First-principles data

BaRh₂AsP in I4mm, No. 107 was studied in LDA, where its enthalpy of formation equals -0.93 eV per atom.